Calculated properties

Compound; Space group; Case; Functional; Remark; Result
α-Ga2O3 (R-3c) with a 6.25% W fraction on the Ga sublattice (2.6×10²¹ cm⁻³); -; neutral dopants in a periodic supercell, undoped r2SCAN lattice parameters, without SOC; TASK on r2SCAN geometries; not checked against measurements; "doping-induced valence band edge shift (aligned at the host cores) -0.088 eV; VBM spectral weight 94 %; VBM weight on W 0.3 %; VBM spin splitting (minority − majority) 0.019 eV; doping-induced conduction band edge shift (aligned at the host cores) 0.154 eV; remaining spectral weight at the bottom of the conduction band 95 %"
hexagonal boron nitride; -; Be_B defect, at the measured lattice, charge 0, spin 1/2, about C2v symmetry, nucleus: N with 3 B at 1.44 to 1.45 Å, 4.24 Å from the atom with the most spin; PBEsol on HSE06 geometries; -; "¹⁴N Fermi contact hyperfine constant 1.30 MHz; dipolar hyperfine coupling T of ¹⁴N (A∥ = A_iso + 2T) 2.78 MHz; quadrupolar coupling constant CQ for nitrogen-14 0.59 MHz; spin density integrated over the atom's Voronoi cell 0.054 electrons"
the aqueous cleavage of the Si-P bond of SiF3-PH2 (a cluster model of phosphorus-doped silicon) by OH⁻; -; 3 further explicit waters, etchant at 1 mol/L, associative path; LC-ωPBE-D3(BJ)/SMD//B3LYP-D4; this method missed its lab check; "free energy of activation ΔG_act (25 °C, max. rise from reactants or any prior minimum) 68.6 kJ mol⁻¹; log10 of the Eyring rate constant per bond (s⁻¹) at 25 °C and 1 M etchant 0.8"
reaction Hf(cyclo[CCHCHCHCH])Cp(NH)Cl* → Hf(cyclo[CCHCHCHCH])CpCl* + NH* on Hf/N-terminated HfN(100); -; -; optB88-vdW//rev-vdW-DF2; the same calculation in rev-vdW-DF2 missed its lab check; activation energy from the adsorbed reactant 1.57 eV
indium(III) arsenide; F-43m, No. 216; constant hydrostatic P = −2 GPa, tension ∥ [111], other σij relaxed, σ and ε referenced to the state under P alone; GGA-PBEsol; -; "true tensile stress at 1% strain 0.80 GPa; true tensile stress at 2.5% strain 2.02 GPa; true tensile stress at 5% strain 3.88 GPa; true tensile stress at 7.5% strain 5.51 GPa; true tensile stress at 10% strain 6.81 GPa; true tensile stress at 12.5% strain 7.67 GPa"
gas-phase dissociative electron attachment e⁻ + BMe2(CH2SiMe3) → BMe2 + CH2SiMe3⁻; -; -; CCSD(T)//ωB97X-D3(BJ); not checked against measurements; Eth (thermochemical, 0 K) 3.60 eV
CHCHNH2(ads) → CHCHNH(ads) + H(ads) on NiSi(010) (Ni/Si termination, b < a < c); -; -; harmonic transition-state theory on r2SCAN+rVV10//rev-vdW-DF2; the same calculation in rev-vdW-DF2 missed its lab check on barriers; "lg(k_fwd/s⁻¹) at 200 °C 8.1; lg(k_fwd/s⁻¹) at 300 °C 9.1; lg(k_fwd/s⁻¹) at 400 °C 9.9; common logarithm of the rate constant of the back reaction in s⁻¹ per site, at 300 °C and unit coverages 2.4"
cubic yttria; -; (N_O–Si_Y) defect complex, charge +3, C1 symmetry, atom: the defect's N, with 1 O, 1 Si and 1 Y as neighbours; r²SCAN; -; "highest local vibrational mode (LVM) frequency with only this atom allowed to move 748 cm⁻¹; single-atom vibrational frequency along the axis of intermediate stiffness with all other atoms frozen 653 cm⁻¹; Einstein wavenumber along the softest principal axis (all other atoms fixed) 319 cm⁻¹"
reaction Ru(C6H6)(chd)(g) + 6 Al(C2H5)3(g) → RuAl6(s) + 2 C6H6(g) + 9 C2H4(g) + 9 C2H6(g) + H2(g); -; chd: 1,3-cyclohexadiene; r2SCAN+rVV10//rev-vdW-DF2; this method missed its lab check, putting depositions too far uphill; "ΔE_elec of reaction -1.78 eV; Gibbs free energy of reaction at 200 °C and 1 bar partial pressure of each gas -10.60 eV; Gibbs free energy of reaction at 300 °C and 1 bar partial pressure of each gas -12.30 eV; Gibbs free energy of reaction at 400 °C and 1 bar partial pressure of each gas -13.95 eV"
hexagonal indium(III) nitride; -; Fe_i defect, defect conc. 1E20/cm3, q = +2, 4 unpaired e⁻, directional avg., excl. free-carrier scattering; HSE06 (partly with r2SCAN force constants) + T-matrix and Boltzmann transport; "the same calculation in r2SCAN missed its lab check on dopants that give free carriers; the defect's scattering is probably a little low; leaves out scattering by the defect's spin or reorientation"; "300 K lattice thermal conductivity with phonon MFPs boundary-limited to 20 nm 8.70 W/(m K); 300 K lattice thermal conductivity with phonon MFPs boundary-limited to 100 nm 16.9 W/(m K); 300 K lattice thermal conductivity with phonon MFPs boundary-limited to 1000 nm 31.5 W/(m K)"
Si(001)-(2×1):H surface with SB steps of the rebonded type, bare only at the reaction site; -; reaction Br* + H* → HBr(g) (recombinative desorption) at the two atoms of the upper terrace's last dimer (Si-Br and Ge-H), 4.73 nm² simulation cell; HSE06-D3(BJ)//r2SCAN+rVV10; not checked against measurements; energy change of reaction, final state = separated products 2.72 eV
acetylacetone (enol) adsorbed on hydroxylated α-Al2O3(1-102), with 4.1 terminal OH and 4.1 bridging OH per nm²; -; coverage 0.82 per nm², reacted: split into C5H7O2 (on Al) and H (on O), 1 O-H bond opened; rev-vdW-DF2//r2SCAN+rVV10; "not checked against measurements; other products may be lower"; reactive adsorption energy from the gas (negative if exothermic) -1.56 eV
the aqueous oxidation of the Ge-Ge bond of Ge(GeH3)(OH)2-GeH3 (a cluster model of germanium) by H2SO5; -; 3 further explicit waters, etchant at 1 mol/L, its parts already together, multistep oxidation; PBE0-D3(BJ)/SMD//B3LYP-D4; "this method missed its lab check; no saddle was found, so a constrained structure stands in for it"; ΔG at 25 °C from the separated reactants to the first transition state (Ge–O bond formation with hydrogen transfer) 55.0 kJ mol⁻¹
reaction Rh(EtCp)(chd)* → Rh(EtCp)* + chd* on Rh(111) precovered with 5.7 NH per nm²; -; 1.57 nm² cell, chd: 1,3-cyclohexadiene; harmonic transition-state theory on r2SCAN+rVV10//rev-vdW-DF2; "the same calculation in rev-vdW-DF2 missed its lab check on clean surfaces' barriers; the path may rise further; a lower path may have been missed; only an estimate, as no saddle converged; the slab's lower magnetic state isn't used; may be too fast, as any rise to the separated fragments isn't counted"; "lg(k_fwd/s⁻¹) at 200 °C -4.2; lg(k_fwd/s⁻¹) at 300 °C -1.2; lg(k_fwd/s⁻¹) at 400 °C 0.9; log10 of the reactive sticking probability at 300 °C, assuming no blocking by the layer -8.7"
anatase (titania); -; N_O defect, total spin moment of 1 μB in the +2 charge state and 0 μB in the +1 charge state, with a metastable structure in the +1 charge state; HISS; "one charge is never the lowest (negative U); it has rearranged away from the named sites; a lower electronic state was found; one vibration describes it poorly; the host also self-traps holes; such values missed their lab check"; emission FWHM at 0 K for hole capture in charge state +1 0.54 eV
4H-silicon carbide; P63mc, No. 186; (B_C–Sc_Si) defect complex, 4H polytype, charge -1, spin 1/2, on the hexagonal site of C and the quasi-cubic site of Si, about Cs symmetry, nucleus: Sc with 3 C at 2.11 to 2.15 Å and 1 B at 2.15 Å, part of the defect, 2.15 Å from the atom with the most spin; PBEsol on HSE06 geometries; not checked against measurements; eQV_zz/h at the ⁴⁵Sc nucleus -16.1 MHz
reactant complex of the gas-phase abstraction Pt(MeCp)(CH3)3 + Br → Pt(cyclo[C(CH2)CHCHCHCH])(CH3)3 + HBr; -; calculated as a doublet; ωB97X-D3(BJ); -; "relative entropy at 298 K and 1 bar (vs. separated reactants) -112.6 J/(mol K); d(Pt–Br) of the additional bond between the reactants 2.50 angstrom; Mayer bond order (MBO) of the additional Pt–Br bond linking the reactants 0.65; sum of Hirshfeld charges on the atoms of the first reactant 0.37 e; summed atomic spin populations Σρ_spin of the reactant 1 fragment 0.97"
near-interfacial V_O defect with one N atom added, a-Al2O3 on a-InGaZnO4; -; in the amorphous InGaZnO4, 6.6 Å away from interface 2; HSE; one site in one model; "total spin magnetisation in charge state 0 1 μ_B; nearest-neighbor distance of the N atom, to Ga, charge state 0 1.937 angstrom; IAO-based partial atomic charge on N at total charge 0 -0.83 e; largest Hirshfeld-projected spin on any one atom, an N atom, charge state 0 0.60 μ_B"
the gas-phase dissociative ionization e⁻ + AsMe2(NHtBu) → AsMe2⁺ + NHtBu + 2 e⁻; -; -; CCSD(T)//ωB97X-D3(BJ); not checked against measurements; Eth (thermochemical, 0 K) 10.63 eV
rock-salt zirconium mononitride; -; Nb_Zr defect; GGA-PBEsol; not checked against measurements; "change in defect formation energy at -1.5% volumetric strain under hydrostatic deformation -70 meV; change in defect formation energy at +1.5% volumetric strain under hydrostatic deformation 67 meV; change in defect formation energy at -2% biaxial strain in the (001) plane -161 meV; change in defect formation energy at +2% biaxial strain in the (001) plane 138 meV; ΔE^f (σ ∥ [100], ε = -1%) -32 meV; ΔE^f (σ ∥ [100], ε = +1%) 29 meV"
Ta2N; P-31m; Os migration by the vacancy mechanism, on Ta's site, paired with a vacancy of Ta, rich limits set by the pure elements or spontaneous vacancies, ignoring other compounds; RPBE on r2SCAN geometries; "the same calculation in r2SCAN missed its lab check; diffusion in real samples may be far faster"; "Ta-rich activation energy for diffusion via equilibrium vacancies 4.88 eV; N-rich activation energy for diffusion via equilibrium vacancies 3.71 eV"
gas-phase reaction Ti(OH)2F2 + H2O → Ti(OH)3F + HF; -; -; ωB97M-V//ωB97X-D3(BJ); this method missed its lab check on transition metals' reaction enthalpies; "reaction enthalpy ΔHr (298 K) 46.0 kJ mol⁻¹; ΔG_rxn (100 °C, 1 bar) 53.3 kJ mol⁻¹; ΔG_rxn (200 °C, 1 bar) 54.7 kJ mol⁻¹; ΔG_rxn (300 °C, 1 bar) 55.8 kJ mol⁻¹; ΔG_rxn (400 °C, 1 bar) 56.7 kJ mol⁻¹"
Ti diffusion along the coincidence interface of Ru(0001) with O-terminated α-quartz SiO2(0001); -; domain-matched at 13:4 surface unit cells, 13.9° twist, SiO2 carrying strains of -0.9% and -0.9%; GGA-PBEsol; "the same calculation in r2SCAN missed its lab check; an idealized interface"; energy of substitutional Ti relative to the lowest-energy Ti configuration there 0.61 eV
indium gallium oxide (amorphous, 1 In per 1 Ga); -; "O vacancy holding one H (charge 0; as H on metal; the missing O was bonded to 1 In and 2 Ga; nearest metals Ga at 2.0 Å, Ga at 2.3 Å, In at 2.4 Å, In at 2.7 Å and In at 3.5 Å)"; LAK on r2SCAN geometries; "not checked against measurements; a learned potential made the glass; this form is never the stable one in HSE06"; "square root of the second central moment of the full EPR spectrum due to In, Ga and H hyperfine interactions 281.0 mT; standard deviation σ of the entire In, Ga and H hyperfine pattern in ESR after removing the nucleus with the largest contribution 28.1 mT; unpaired-spin participation ratio relative to the cell size (about 180 atoms) 0.043"